Task: estimate the PBEsol ΔSCF on r2SCAN+rVV10 geometries result for a Cl atom (bonded to H, and to Ru of the surface) of intact adsorbed HCl on uncovered (0001) face of ruthenium (at a coverage of 0.99/nm²) (remark: at best metastable, as a reacted form is lower).
Answer: Cl 2p3/2 XPS peak position on a Fermi-referenced binding-energy scale calibrated with one measured line 200.37 eV